When K5Ni2Sn7As6 in P3m1 is calculated with r2SCAN, the net magnetic moment is 0.00 μB/atom.
We ran PBE on K$_2$ZnI$_4$ in P2$_1$/m and found that its net magnetic moment is 0.00 μB/atom.
We ran PBE on Sr$_3$SiO$_5$ in I4/mcm and found that its net magnetic moment is 0.00 μB/atom.
When KH2SCl in Pmma is calculated with r2SCAN+rVV10, the net magnetic moment is 0.00 μB/atom.
Experiment gives MnCr2S4 (spinel, Fd-3m) a saturation moment per atom of 0.181 μB (4.2 K, at 10 kOe). We ran r2SCAN on MnCr2S4 in Imma and found that its net magnetic moment is 0.71 μB/atom.
We ran HSE06 on Tl2CdF4 in I4/mmm and found that its net magnetic moment is 0.00 μB/atom.
We ran r2SCAN on M-NdTaO$_4$ (remark: 4f moments left out) and found that its net magnetic moment is 0.00 μB/atom.
We ran r2SCAN on Na$_2$RhAs in Cmcm and found that its net magnetic moment is 0.36 μB/atom.
When Sr$_5$Fe$_6$O$_8$N$_4$ in C2 is calculated with r2SCAN, the net magnetic moment is 0.00 μB/atom.
We ran PBE on LiSb(BF$_4$)F$_3$ in Pmn2$_1$ and found that its net magnetic moment is 0.00 μB/atom.
We ran r2SCAN on FeMoO4 in P2/c, monoclinic and found that its net magnetic moment is 0.67 μB/atom.
We ran r2SCAN on SrEuCo$_4$P$_4$ in P4/mmm and found that its net magnetic moment is 0.00 μB/atom.
When CsAgF$_5$ in P4/mmm is calculated with r2SCAN, the net magnetic moment is 0.00 μB/atom.
When K$_2$Lu$_2$GeSe$_5$ in R3m is calculated with r2SCAN+rVV10, the net magnetic moment is 0.00 μB/atom.
We ran HSE06 on Sr$_2$LuO$_2$(BO$_3$) in Pm and found that its net magnetic moment is 0.00 μB/atom.
We ran r2SCAN on SrAuIn$_3$ in I4mm and found that its net magnetic moment is 0.00 μB/atom.
We ran r2SCAN on NaTlZn$_2$F$_6$ in Pmc2$_1$ and found that its net magnetic moment is 0.00 μB/atom.
We ran r2SCAN on NiRh$_2$Sn$_2$ in P$\bar{6}$m2 and found that its net magnetic moment is 0.00 μB/atom.
When TaRh$_2$ in Pnma is calculated with r2SCAN, the net magnetic moment is 0.00 μB/atom.
We ran r2SCAN on ThAuIn in F$\bar{4}$3m and found that its net magnetic moment is 0.00 μB/atom.
We ran r2SCAN on Lu$_3$InO$_6$ in Cmc2$_1$ and found that its net magnetic moment is 0.00 μB/atom.
We ran r2SCAN on KPrSiSe$_4$ in P2$_1$ (remark: 4f moments left out) and found that its net magnetic moment is 0.00 μB/atom.
We ran r2SCAN on W$_2$OsB$_2$ in Immm and found that its net magnetic moment is 0.00 μB/atom.
When Li3Cu2O4 in C2/m is calculated with r2SCANh, the net magnetic moment is 0.00 μB/atom.